Simulation summary

[r2SCAN+rVV10] Ru(0001), with a quarter layer of O in hcp hollows (2×2), Si atom (bonded to 4 O) of intact adsorbed Si(OEt)4, coverage 0.99 per nm²: shortest bond length Si-O = 1.61 Å, longest bond length Si-O = 1.66 Å, height above the adsorbate-free surface's top heavy atom = 2.2 Å
[r2SCAN+rVV10] a-SiO2 (4.1 Si-CH3/nm²), surface Si atom (bonded to 2 O and C; 1.8 Å below the adsorbate-free surface's top heavy atom) beside reacted atomic H (turned into CH4 (with CH3 from the slab, with no bond to the surface)), surface coverage 0.69 nm⁻² (remark: one small patch, and a learned potential made the glass; other products may be lower): shortest bond length Si-O = 1.64 Å, longest bond length Si-O = 1.65 Å, bond length Si-C = 1.85 Å
[r2SCAN+rVV10] hydroxylated monoclinic HfO2 (-111) facet with 2.3 terminal OH and 2.3 μ-OH groups per nm², Si atom (bonded to 3 O and C, and to O of the surface) of intact adsorbed (3-aminopropyl)triethoxysilane, surface coverage 0.76 nm⁻² (remark: partly dissociated, with a bond stretched by over 18%; a bond of the surface opens): shortest bond length Si-O = 1.67 Å, longest bond length Si-O = 1.94 Å, bond length Si-C = 1.93 Å, bond length Si-O (to the surface) = 1.68 Å, height above the adsorbate-free surface's top heavy atom = 1.0 Å
[r2SCAN+rVV10] adsorbate-free W(110), Si atom (in C6H15O3Si; bonded to 3 O, and to W of the surface) of reacted Si(OEt)4 (split into C6H15O3Si (on W) and C2H5O (on W)), surface coverage 0.88 nm⁻² (remark: other products may be lower): shortest bond length Si-O = 1.64 Å, longest bond length Si-O = 1.74 Å, bond length Si-W (to the surface) = 2.50 Å, height above the adsorbate-free surface's top heavy atom = 2.2 Å
[r2SCAN+rVV10] InGaZnO4 (amorphous, 6.9 surface OH per nm²), Si atom (bonded to 4 O, and to O of the surface) of intact adsorbed Si(OEt)4, surface coverage 0.86 nm⁻² (remark: one small patch, and a learned potential made the glass; the surface is metastable, as it has a lower form; partly dissociated, with a bond stretched by over 18%; a bond of the surface opens): shortest bond length Si-O = 1.65 Å, longest bond length Si-O = 1.93 Å, bond length Si-O (to the surface) = 1.69 Å, height above the adsorbate-free surface's top heavy atom = 1.1 Å
[r2SCAN+rVV10] (2×2)-O_fcc/Ir(111) at θ_O = 0.25, Si atom (in C6H15O3Si; bonded to 3 O, and to O of the surface) of reacted Si(OEt)4 (split into C6H15O3Si (on Ir and O) and C2H5O (on Ir)), surface coverage 0.98 nm⁻² (remark: other products may be lower): shortest bond length Si-O = 1.63 Å, longest bond length Si-O = 1.70 Å, bond length Si-O (to the surface) = 1.59 Å, height above the adsorbate-free surface's top heavy atom = 1.8 Å